1. zircon (ZrSiO4), F(O)–V(O), charge -2, spin 1/2, about Cs symmetry, nucleus: O with 1 Si at 1.62 Å and 2 Zr at 2.13 to 2.26 Å, 3.88 Å from the atom with the most spin, mean of 2 alike: PBEsol on HSE06 geometries (remark: the sign means little, as η is near 1) quadrupole coupling eQVzz/h of ¹⁷O -2.29 MHz
2. polar orthorhombic hafnium oxide (space group Pca21, No. 29), C(O)–Mg(Hf), charge +1, spin 1/2, on the O site with 3 Hf at a mean 2.10 Å, about C1 symmetry, nucleus: O with 1 C at 1.39 Å, 1 Mg at 2.13 Å and 2 Hf at 2.29 to 2.64 Å, 1.39 Å from the atom with the most spin: r2SCAN on HSE06 geometries (remark: the electron may be partly the host's own) quadrupole coupling eQVzz/h of ¹⁷O -7.47 MHz, net spin on the atom (in its Voronoi cell) 0.108 electrons
3. corundum (alumina), C(O)–F(O), charge 0, spin 1/2, about C1 symmetry, nucleus: O with 4 Al at 1.82 to 1.98 Å, 2.78 Å from the atom with the most spin: r2SCAN on HSE06 geometries quadrupole coupling eQVzz/h of ¹⁷O 2.11 MHz, net spin on the atom (in its Voronoi cell) 0.037 electrons
4. monoclinic zirconia, Al(Zr)–La(Zr), charge -1, spin 1/2, about C1 symmetry, nucleus: O with 1 Al at 1.88 Å, 1 O at 2.12 Å, 1 Zr at 2.15 Å and 1 La at 2.50 Å, with the most spin: r2SCAN on HSE06 geometries (remark: this charge is never the stable one) quadrupole coupling eQVzz/h of ¹⁷O -7.25 MHz, net spin on the atom (in its Voronoi cell) 0.482 electrons
5. rutile TiO2 (space group P42/mnm), Co on Ti's site, charge +2, spin 3/2, about Cs symmetry, nucleus: O with 3 Ti at 1.93 to 2.01 Å, 2.78 Å from the atom with the most spin: r2SCAN on HSE06 geometries (remark: a lower, rearranged state exists) quadrupole coupling eQVzz/h of ¹⁷O 1.46 MHz, net spin on the atom (in its Voronoi cell) 0.048 electrons
6. beta-Ga2O3 (space group C2/m), Ge on Ga's site next to N on O's site, charge +1, spin 1/2, on the Ga site with 4 O at a mean 1.84 Å and the O site with 3 Ga at a mean 1.87 Å, about C1 symmetry, nucleus: O with 3 Ga at 1.85 to 1.95 Å, 2.66 Å from the atom with the most spin: r2SCAN on HSE06 geometries quadrupole coupling eQVzz/h of ¹⁷O 4.90 MHz, net spin on the atom (in its Voronoi cell) 0.075 electrons
7. HfZrO4 (space group Pc), Al on Zr's site next to W on Hf's site, polar orthorhombic phase, Hf and Zr in alternate (001) planes, charge 0, spin 1/2, about C1 symmetry, nucleus: O with 1 W at 1.97 Å, 1 Hf at 2.19 Å and 1 Zr at 2.26 Å, 1.97 Å from the atom with the most spin: r2SCAN on HSE06 geometries quadrupole coupling eQVzz/h of ¹⁷O 2.83 MHz, net spin on the atom (in its Voronoi cell) 0.040 electrons